Simulation summary

* tetragonal MgLaZnIn2 [I4mm]: vdW-DF3-opt1 ΔE_f -0.35 eV atom⁻¹
* TiAuZnGa [Pmmm]: PET-OMAD-S (machine-learned potential) ΔE_f -0.39 eV atom⁻¹
* tetragonal K2CdSiSe4 [I-42m]: PET-OMAD-S (machine-learned potential) ΔE_f -0.86 eV atom⁻¹
* hexagonal ZrCuSn [P-6m2]: rev-vdW-DF2 ΔE_f -0.37 eV atom⁻¹